Computed values

Calculations on the reaction Ru(chd)(CO)3* + O* → Ru(chd)(CO)2* + CO2* on Ru(0001) precovered with 5.0 O per nm² (1.59 nm² cell, chd: 1,3-cyclohexadiene) with rev-vdW-DF2 (remark: the barrier may be too low, as DFT didn't follow the whole path; DFT didn't follow the whole path) yield a ruthenium-carbon distance in the activated complex (bond being broken) of 2.06 Å, a C···O distance in the TS geometry (bond making) of 1.75 Å, a ν‡ (magnitude of the imaginary frequency, fixed slab) of 476 cm⁻¹, a net Bader charge of the adsorbate at the transition state of -1.63 e and a zero-point energy correction to the forward activation energy of -0.03 eV.

With harmonic transition-state theory on r2SCAN+rVV10//rev-vdW-DF2, we obtain for the reaction Al(acac)(CH3)* → Al(acac)* + CH3* on Ni(111) (acac: acetylacetonate) (remark: the same calculation in rev-vdW-DF2 missed its lab check on barriers; the barrier may be too low, as DFT didn't follow the whole path) a lg(k_fwd/s⁻¹) at 200 °C of 1.7, a lg(k_fwd/s⁻¹) at 300 °C of 3.5, a lg(k_fwd/s⁻¹) at 400 °C of 4.8 and a 300 °C reverse rate constant per site at unit coverages, log10(k/s⁻¹) of 4.9.

Calculations on the etch step (*Si)(*SiH)2SiH + H2O(g) → (*SiH)2SiH(OH) + *SiH (H2O breaking the Si-Si back bond) on H-Si(110) surface with each top Si atom singly terminated (1.25 nm² slab model) with r2SCAN+rVV10 (remark: so low a frequency is only rough) yield a transition-state imaginary frequency ν‡ (lower limit) of 174 cm⁻¹.

Calculations on bis(cyclopentadienyl)dimethylhafnium adsorbed on a full inhibitor layer of (dimethylamino)trimethylsilane (bound by SiMe3(NMe2) + H* → SiC3H9* + C2H7N; 2.8 per nm²) on amorphous SiO₂ with 4.1×10¹⁴ OH/cm² (slab cell with a surface area of 1.45 nm²) with transition-state theory on r2SCAN+rVV10 (remark: not checked against measurements; one patch of a glass that a learned potential made; the slab has a lower form; with estimated vibrations) yield a decadic logarithm of the molecular desorption rate constant in s⁻¹ at 150 °C of 12.2.

With HSE06 ΔSCF on r2SCAN+rVV10 geometries, we obtain for an Al atom (in C2H6AlO3; bonded to O and C, and to 3 O of the surface) of the adsorbed product of the step O-AlMe2* + O3 → O-AlMe(OOOMe)* (earlier: AlMe3 monomer binds at O-H and loses Me as CH4) on hydroxylated α-Al2O3(0001), with 15.3 bridging OH per nm² (coverage 0.73 per nm²) (remark: its lab check passed, but had no case like this; the product may have lower forms) a XPS chemical shift of Al 2p3/2 from the substrate component of -0.04 eV.

Calculations on an O atom (bonded to 3 In and 1 Ga; 2.99 Å from the defect) at interstitial H (charge +1; as a hydroxyl; nearest metals Ga at 2.3 Å, Ga at 2.5 Å, Ga at 2.5 Å, In at 2.6 Å and Zn at 3.0 Å) in amorphous oxide with a metal composition of In:Ga:Zn = 2:2:1 with HSE06 on r2SCAN geometries (remark: such values missed their lab check; a learned potential made the glass) yield a ¹⁷O quadrupolar coupling constant C_Q of -3.75 MHz.

Calculations on interstitial O in amorphous Ga-Zn oxide (Ga:Zn = 1:1) (at a site where it rests at charge 0 as a peroxide ion, with O bonded to Ga at 1.94 Å, Zn at 2.05 Å, Zn at 2.06 Å, and O bonded to Zn at 1.95 Å, Zn at 2.33 Å, Zn at 2.41 Å) with HISS (remark: a learned potential made the glass; not checked against measurements, and a related check on crystals missed; one site in one model) yield a (-2/0) transition level below the conduction band of 1.77 eV and a (-2/0) transition level above the valence band of 1.69 eV.

Calculations on a full inhibitor layer of (dimethylamino)trimethylsilane (bound by SiMe3(NMe2) → SiC5H14N* + ½ H2) on pristine TiN(100) (1.78 nm² supercell, coverage of 2.2 molecules/nm²) with r2SCAN+rVV10 (remark: its electronic state is in doubt; this layer may not form) yield a largest opening diameter after removal of the most weakly bound molecule of 5.3 Å, a van der Waals footprint of the molecules as a fraction of the surface area of 0.92, a diameter of the largest opening between the molecules of 1.5 Å and a mean thickness of the molecular layer, from the surface to each molecule's top atom of 5.5 Å.

Calculations on a surface Zn atom (bonded to 3 O, and to N of the adsorbate; 1.1 Å below the adsorbate-free surface's top heavy atom) beside the adsorbed product of the step OH* + aniline → NHPh* + H2O on ZnO(0001) (wurtzite, hydroxylated, 5.6 bridging OH/nm²) (coverage 0.92 × 10¹⁴ cm⁻²) with r2SCAN ΔSCF on r2SCAN+rVV10 geometries (remark: the slab has an unscreened polarization field; the product may have lower forms) yield a core-hole screening contribution to the Zn 2p3/2 BE shift relative to the substrate signal of 0.01 eV.

With RPBE//rev-vdW-DF2, we obtain for the dissociation of Mo(C₆H₆)(NH₂)* into Mo(C₆H₆)* and NH₂* on Mo/N-terminated β-Mo₂N(001) an energy barrier for the surface reaction from the adsorbed initial state of 0.72 eV.

With rev-vdW-DF2, we obtain for CH₃CHCH₃ adsorbate on the silicon-terminated (112) face of tetragonal-phase WSi₂ a shortest C–Si bond length between adsorbate and surface of 1.93 Å and a C–C bond distance in the adsorbate of 1.53 Å.

With HSE06 on r2SCAN geometries, we obtain for a Zn atom (neighbours O at 1.89, 1.91, 2.04 and 2.12 Å; nearest metal Ga at 3.05 Å; 2.32 Å from the defect) at interstitial H (charge +1; as a hydroxyl; nearest metals Zn at 2.3 Å, Zn at 2.4 Å, In at 2.6 Å, Zn at 2.7 Å and Ga at 2.9 Å) in amorphous InGaZnO₄ with a low mass density of 4.75 g cm⁻³ (remark: such values missed their lab check; a learned potential made the glass) a QCC C_Q for Zn-67 of 29.7 MHz and an electric field gradient asymmetry parameter of 0.49.

Calculations on gaseous MoO(NH2)2 (name: diamidooxomolybdenum) with ωB97M-V without VV10//ωB97X-D3(BJ) (remark: not checked against measurements; a ground state's spin is unsure) yield a mean static electronic polarisability of 9.97 Å³.

With RPBE, we obtain for the Ni-substituted Σ5 (310)[001] STGB (Al site) of CsCl-type NiAl (segregant areal density 1.29 nm^-2) (remark: not checked against measurements) an E_seg at the most stable site vs. the same site type in bulk NiAl (negative if bound) of -0.56 eV.

With harmonic transition-state theory on optB88-vdW//rev-vdW-DF2, we obtain for *WCl₅ + *Si → *WCl₄ + *SiCl on W(110) (remark: the same calculation in rev-vdW-DF2 missed its lab check on barriers; only an estimate, as no saddle converged) a 300 °C reverse rate constant per site at unit coverages, log10(k/s⁻¹) of 4.3.

With r2SCAN+rVV10, we obtain for paired Al_Hf and V_O at the 180° DW on (100) in o-HfO₂ (Pca2_1) (with the tetragonal pattern reversed and the polar layers in register, charge +1, defect at (0, 0, 0) and (-0.25, -0.25, -0.25) of the non-polar parent's cell, 3-fold O site, one defect per 51 Å² of wall, wall moving with oxygen crossing the cation plane) (remark: not checked against measurements) an Eb of the pristine domain wall (same wall area) of 0.097 eV.

Calculations on the gas-phase reaction Sn(hfac)2 + H2O → Sn(OH)(hfac) + Hhfac (hfac: hexafluoroacetylacetonato) with transition-state theory on PBE0-D3(BJ) (remark: not checked against measurements; the saddle lies below the separated products; the barrier from the reactants' complex may be much higher) yield a log10 of the reaction frequency per molecule (s⁻¹) in 100 Pa of co-reactant at 200 °C of -1.7, a log10 of the reaction frequency per molecule (s⁻¹) in 100 Pa of co-reactant at 300 °C of -1.0 and a log10 of the reaction frequency per molecule (s⁻¹) in 100 Pa of co-reactant at 400 °C of -0.6.

With PBEsol + Landauer transport, we obtain for the fcc Ir(111) / 6.9 C atoms per nm² / fcc Ir(111) junction (listed from the bottom up, close-packed rows parallel, the two leads aligned) (remark: the same calculation in r2SCAN missed its lab check on sharp joins of pure metals; an idealized interface) a specific resistance of 0.566 fΩ m², a mean electron reflection probability of 51.8 % and an areal Landauer conductance of 0.9141 ×10¹⁵ S/m².

With r²SCAN, we obtain for ZrO₂ with the monoclinic P21/c structure and dual cation substitution by Ga (12.5%) and Ta (12.5%) (zero pressure, one Zr₂₄Ga₄Ta₄O₆₄ SQS) a mean static dielectric constant at fixed strain of 21.2, a smallest principal component of the clamped static dielectric tensor of 17.7, an intermediate principal static dielectric constant at constant strain of 21.7 and a highest principal static k value at fixed strain of 24.0.

Calculations on the SnF₃ + I⁻ channel of DEA to gaseous SnF₃I with ωB97M-V//ωB97X-D3(BJ) (remark: not checked against measurements) yield a thermodynamic threshold energy at 0 K of -0.54 eV.

Calculations on the aqueous cleavage of the Sc-O bond of Sc(OH)2(H2O)-OSc(OH)2(H2O) (a cluster model of Sc2O3) by H2O2 (keeping its O-O bond) (3 further explicit waters, etchant at 1 mol/L, a path on which the metal first binds the new group) with ωB97M-V/SMD//B3LYP-D4 (remark: this method missed its lab check; includes the metal's uptake of water; the metal may hold too few waters; forms with a further bridge, which can be much lower, were left out) yield an electronic energy of the reactant complex relative to the isolated reactants of -138.3 kJ/mol, an electronic energy of TS1 (Sc–O bond formation) relative to the isolated reactants of -125.8 kJ/mol, a ΔE_elec(separated reactants → IM1, bond unbroken, new metal-bound group other than H2O) of -144.8 kJ/mol, an electronic energy of the second saddle point (H transfer) relative to the separated-reactant asymptote of -138.1 kJ/mol, a ΔE_elec (separated reactants → Int2, bond intact, new metal-bound group other than H2O) of -166.5 kJ/mol and an electronic energy of TS3 (Sc-O bond cleavage) relative to the separated reactants of -123.2 kJ/mol.

With PBE0-D3(BJ)//ωB97X-D3(BJ), we obtain for the gas-phase dissociative ionization e⁻ + AlMe2I → AlMe2 + I⁺ + 2 e⁻ (remark: not checked against measurements) a thermodynamic threshold energy at 0 K of 14.07 eV.

Calculations on Ge–O bond cleavage in Ge(OH)₃-OGe(OH)₃ (a cluster model of GeO₂) by HBr in aqueous solution (1 M pre-complexed etchant, +3 explicit H2O, associative route) with B3LYP-D4/C-PCM (remark: this method missed its lab check) yield a rise in G at 25 °C evaluated between the same two points as the ωB97M-V barrier of 26.7 kJ/mol.

Calculations on a 6-atom Pt cluster on bare monoclinic HfO2(-111) (lowest flat-lying form) with r2SCAN+rVV10 (remark: the flat form isn't level) yield a shortest Pt-Pt distance in the cluster of 2.48 Å, a d_min(O_surf) of 2.04 Å, a net Bader charge of the cluster of -0.29 e, a net spin magnetisation of the cluster by Hirshfeld partitioning of 1.7 μ_B and an adhesion energy of the cluster to the support, without cluster relaxation energy (positive = attractive) of 7.58 eV.